DFT results

* reaction GaF₃(C₂H₄)(g) + e⁻ → GaF₃⁻(g) + C₂H₄(g): PBE0-D3(BJ)//ωB97X-D3(BJ) (remark: not checked against measurements) 0 K thermochemical threshold energy -1.16 eV
* electron-impact ionization of SnH₂(NH₃)(g) with fragmentation (ion: SnH₂⁺ as weakly associated fragments, neutral: NH₃, outgoing electrons: 2): CCSD(T)//ωB97X-D3(BJ) (remark: not checked against measurements) 0 K thermochemical threshold energy 8.53 eV
* InH⁺ formation from gas-phase InHF (e⁻ + InHF → InH⁺ + F + 2e⁻): r2SCAN-D4//ωB97X-D3(BJ) (remark: not checked against measurements) 0 K thermochemical threshold energy 11.70 eV
* gas-phase dissociative electron attachment e⁻ + RhCp(CO)(NCMe) → Rh(CO)(NCMe) + Cp⁻, NCMe: acetonitrile: r2SCAN-D4//ωB97X-D3(BJ) (remark: not checked against measurements) 0 K thermochemical threshold energy 1.39 eV